First-principles data

the gas-phase reaction HfCl4 + Si(OCH3)(OSiH3)3 → Hf(OSi(OSiH3)3)Cl3 + CH3Cl, second reactant: a molecular model of a methoxy group; surface modeled: silica | r2SCAN-D4//ωB97X-D3(BJ) (remark: not checked against measurements; another of the model's groups binds in the highest saddle, which may lie too low) | activation enthalpy ΔH‡ at 298 K for the singlet pathway from isolated reactants 128.7 kJ mol⁻¹
vapor-phase conversion of SiH3N(CH3)2 and SiCl4 into SiH2ClN(CH3)2 and SiHCl3 by exchange of ligands | CCSD(T)//ωB97X-D3(BJ) (remark: not checked against measurements) | activation enthalpy ΔH‡ at 298 K for the singlet pathway from isolated reactants 145.9 kJ mol⁻¹
gas-phase reaction AlH2(OiPr) → AlH3 + Me2CO | ωB97M(2)//PBE0-D3(BJ) (remark: not checked against measurements; the saddle lies below the separated products) | single-step enthalpy barrier at 298 K 131.6 kJ mol⁻¹
SiCl4 + HN(CH3)2 → SiCl3N(CH3)2 + HCl (gas-phase protonolysis) | PBE0-D3(BJ)//ωB97X-D3(BJ) (remark: the same calculation in ωB97M-V missed its lab check on activation energies) | activation enthalpy ΔH‡ at 298 K for the singlet pathway from isolated reactants 26.7 kJ mol⁻¹
gas-phase reaction PH2(tBu) + NH3 → PH(tBu)(NH2) + H2 | CCSD(T)//PBE0-D3(BJ) (remark: not checked against measurements; the barrier from the reactants' complex may be much higher) | ΔH^‡ at 298 K for one step, referenced to isolated reactants 255.9 kJ mol⁻¹
gas-phase reaction Ca(NEt2)2 → CaH(NEt2) + EtN=CHMe | PBE0-D3(BJ) (remark: not checked against measurements; the saddle lies below the separated products) | single-step enthalpy barrier at 298 K 93.2 kJ mol⁻¹ | STS − S_reactants at 298 K and 1 bar, single step 5 J/(mol K)
gas-phase oxidative addition RhCp + CH3OH → RhH(CH3O)Cp | PW6B95-D3(BJ)//ωB97X-D3(BJ) (remark: the same calculation in ωB97M-V missed its lab check on activation energies) | 298 K activation enthalpy for the triplet channel measured from the separated-reactant asymptote 41.6 kJ mol⁻¹
Ni(TMEDA)Cl2 + SiH2Cl2 → NiH(TMEDA)Cl + SiHCl3 (ligand exchange, gas phase), tmeda: tetramethylethylenediamine | PBE0-D3(BJ)//ωB97X-D3(BJ) (remark: not checked against measurements; the saddle lies below the separated products) | 298 K activation enthalpy for the triplet channel measured from the separated-reactant asymptote 28.0 kJ mol⁻¹
gas-phase reaction SnH3(vinyl) → SnH2 + C2H4 | ωB97M(2)//PBE0-D3(BJ) (remark: not checked against measurements) | single-step enthalpy barrier at 298 K 234.5 kJ mol⁻¹
gas-phase reaction SiCl3(NHMe) → SiHCl3 + HN=CH2 | ωB97M-V//PBE0-D3(BJ) (remark: not checked against measurements) | single-step enthalpy barrier at 298 K 334.4 kJ mol⁻¹ | Gibbs activation energy of the one-step reaction at 298 K and 1 bar 339 kJ mol⁻¹ | Gibbs activation energy of the one-step reaction at 500 K and 1 bar 342 kJ mol⁻¹ | Gibbs activation energy of the one-step reaction at 700 K and 1 bar 345 kJ mol⁻¹
gas-phase reaction HN(CH3)2 + Si(OCH3)(OSiH3)3 → Si(OH)(OSiH3)3 + N(CH3)3, second reactant: a molecular model of a methoxy group; surface modeled: silica | r2SCAN-D4//ωB97X-D3(BJ) (remark: not checked against measurements) | activation enthalpy ΔH‡ at 298 K for the singlet pathway from isolated reactants 224.1 kJ mol⁻¹
the gas-phase reaction TaEt5 + H2S → TaEt4(SH) + C2H6 | PBE0-D3(BJ) (remark: not checked against measurements; the barrier from the reactants' complex may be much higher) | ΔH^‡ at 298 K for one step, referenced to isolated reactants 14.9 kJ mol⁻¹ | S(TS) − ΣS(separated reactants) at 298 K and 1 bar, one step -174 J/(mol K)
gas-phase reaction AlHMe2 + H2O → AlHMe(OH) + CH4 | r2SCAN-D4//PBE0-D3(BJ) (remark: not checked against measurements; the reactants first form a complex; the barrier from the reactants' complex may be much higher) | ΔH^‡ at 298 K for one step, referenced to isolated reactants -32.6 kJ mol⁻¹
gas-phase reaction tmeda → CH3N(CH3)CHCH2 + HN(CH3)2, tmeda: tetramethylethylenediamine | r2SCAN-D4//PBE0-D3(BJ) (remark: the same calculation in ωB97M-V missed its lab check on main-group barriers) | single-step activation enthalpy at 298 K 249.7 kJ mol⁻¹
gas-phase reaction SiH2Br2 + NH3 → SiHBr2(NH2) + H2 | PBE0-D3(BJ) (remark: not checked against measurements; the barrier from the reactants' complex may be much higher) | ΔH^‡ at 298 K for one step, referenced to isolated reactants 128.6 kJ mol⁻¹ | S(TS) − ΣS(separated reactants) at 298 K and 1 bar, one step -142 J/(mol K)
the gas-phase silylation IrCl3 + Si2H6 → Ir(SiH3)Cl2 + SiH3Cl | ωB97M-V//ωB97X-D3(BJ) (remark: not checked against measurements; strong spin-orbit coupling is left out) | 298 K activation enthalpy for the triplet channel measured from the separated-reactant asymptote -50.7 kJ mol⁻¹
ZrF3 + CH3F abstraction channel of the gas-phase ZrF4 + CH3 reaction | PBE0-D3(BJ)//ωB97X-D3(BJ) (remark: the same calculation in ωB97M-V missed its lab check on activation energies) | activation enthalpy at 298 K relative to the separated reactants on the doublet surface 184.6 kJ mol⁻¹
gas-phase reaction SiH3CH2CHCH2 → CH3CHCH2 + SiH2 | RPBE//PBE0-D3(BJ) (remark: the same calculation in ωB97M-V missed its lab check on main-group barriers) | single-step activation enthalpy at 298 K 244.2 kJ mol⁻¹
gas-phase reaction TiCl4 + Si(CH3)(OSiH3)3 → Ti(CH3)Cl3 + SiCl(OSiH3)3, second reactant: a molecular model of a methyl; surface modeled: a low-k organosilicate | ωB97M-V//ωB97X-D3(BJ) (remark: not checked against measurements; another of the model's groups binds in the highest saddle, which may lie too low) | activation enthalpy ΔH‡ at 298 K for the singlet pathway from isolated reactants 156.5 kJ mol⁻¹
gas-phase reaction Si2H6 + H2O → SiH3(OH) + SiH4 | CCSD(T)//PBE0-D3(BJ) (remark: not checked against measurements; the barrier from the reactants' complex may be much higher) | ΔH^‡ at 298 K for one step, referenced to isolated reactants 172.0 kJ mol⁻¹
gas-phase oxidative addition CuCp + Si2H6 → Cu(SiH3)2Cp | PW6B95-D3(BJ)//ωB97X-D3(BJ) (remark: the same calculation in ωB97M-V missed its lab check on activation energies) | activation enthalpy ΔH‡ at 298 K for the singlet pathway from isolated reactants -91.8 kJ mol⁻¹
the gas-phase reaction AlMe2(OMe) → AlHMe2 + HCHO | ωB97M(2)//PBE0-D3(BJ) (remark: not checked against measurements; the saddle lies below the separated products) | single-step enthalpy barrier at 298 K 189.4 kJ mol⁻¹
gas-phase reaction BMe3 + NH3 → BMe2(NH2) + CH4 | ωB97M(2)//PBE0-D3(BJ) (remark: not checked against measurements; the barrier from the reactants' complex may be much higher) | ΔH^‡ at 298 K for one step, referenced to isolated reactants 97.0 kJ mol⁻¹
ScCl2 + CH3Cl abstraction channel of the gas-phase ScCl3 + CH3 reaction | PW6B95-D3(BJ)//ωB97X-D3(BJ) (remark: the same calculation in ωB97M-V missed its lab check on activation energies; the saddle lies below the separated products) | activation enthalpy at 298 K relative to the separated reactants on the doublet surface 75.9 kJ mol⁻¹